First-principles data

We ran r2SCAN+rVV10 on a Pca2_1 HfO2 (001) slab in vacuum (6 cation layers) (polar axis c, with 4 H2O taken up on each face and 1 × (H⁺ taken off on the positive face and H⁺ added on the negative face) per 26 Å² cell) (remark: not checked against measurements) and found that its ratio of mid-film to bulk polar displacement along the bulk polar direction is 108 %, its magnitude of the in-plane relative cation–anion displacement in the middle of the slab is 0.005 Å and its surface-normal component of the polar displacement at mid-thickness (cations vs. anions, toward the positive face) is 0.312 Å.
When a Pca2_1 Hf0.5Zr0.5O2 (001) slab in vacuum (6 cation layers) (polar axis c, Hf and Zr in alternate planes, with 1 × (NH2⁻ added on the positive face and H⁺ added on the negative face) per 26 Å² cell) is calculated with r2SCAN+rVV10 (remark: not checked against measurements), the ratio of mid-film to bulk polar displacement along the bulk polar direction is 110 %, the magnitude of the in-plane relative cation–anion displacement in the middle of the slab is 0.013 Å and the surface-normal component of the polar displacement at mid-thickness (cations vs. anions, toward the positive face) is 0.318 Å.
We ran r2SCAN+rVV10 on a Pca2_1 ZrO2 (111) slab in vacuum (2 cation layers) (polar axis c, with 1 × (OH⁻ added on the positive face and H⁺ added on the negative face) per 46 Å² cell) (remark: not checked against measurements) and found that its ratio of mid-film to bulk polar displacement along the bulk polar direction is 103 %, its magnitude of the in-plane relative cation–anion displacement in the middle of the slab is 0.230 Å and its surface-normal component of the polar displacement at mid-thickness (cations vs. anions, toward the positive face) is 0.191 Å.